Calculated properties

Si(100)-(2×1), with one OH and one H on each dimer, and every OH on the same side of the row, reaction O-H* + BCl3 → O-BCl2* + HCl (first ligand exchange), 1.18 nm² cell | HSE06-D3(BJ)//r2SCAN+rVV10 (remark: its k-points omit Γ, so the gap may be too wide) | vacuum-referenced LUMO level of the slab after the step and desorption of any gaseous product -3.58 eV
α-cristobalite SiO2(101) with 4.9 single silanols per nm², reaction O-H* + SiMe3(NHSiMe3) → O-SiMe2(NHSiMe3)* + CH4 (first ligand exchange), 1.63 nm² cell | HSE06-D3(BJ)//r2SCAN+rVV10 | vacuum-referenced LUMO level of the slab after the step and desorption of any gaseous product -1.08 eV
Ge(111), with one H on each top Ge atom, etch step (*Ge)3GeH + H2O(g) + H2O(g) → (*Ge)3Ge(OH) + H2(g) + H2O(g) (H2O replacing H, with a second H2O as the proton's relay), 1.25 nm² cell | r2SCAN+rVV10 (remark: its k-points omit Γ, so the gap may be too wide) | vacuum-referenced energy of the slab's lowest unoccupied state after reaction and desorption of any volatile product -3.27 eV
β-Si3N4(0001) (NH2: 6.0/nm², NH: 6.0/nm²), reaction N-SiH2I* + N → N-SiHI* + NH (hydrogen abstraction by a radical; following N-H* + SiH2I2 → N-SiH2I* + HI; the grafted Si is bonded to one NH of the surface), 1.50 nm² cell | HSE06-D3(BJ)//r2SCAN+rVV10 | vacuum-referenced LUMO level of the slab after the step and desorption of any gaseous product -2.89 eV
dimer-reconstructed (100) face of Si0.5Ge0.5 with OH bound to each dimer's silicon atom and H to its germanium partner, alternating sides along the row, etch step (*Ge)(*GeH)(*Si)Si(OH) + HF(g) + H2O(g) → (*GeH)(*Si)SiF(OH) + *GeH + H2O(g) (HF breaking the Si-Ge back bond, with H2O as the proton's relay), at the Si that starts bonded to O at 1.66, Si at 2.36, Ge at 2.39 and Ge at 2.47 Å, whose 2.39 Å bond breaks, 1.22 nm² cell | r2SCAN+rVV10 (remark: its k-points omit Γ, so the gap may be too wide; one random arrangement of the alloy) | vacuum-referenced energy of the slab's lowest unoccupied state after reaction and desorption of any volatile product -3.21 eV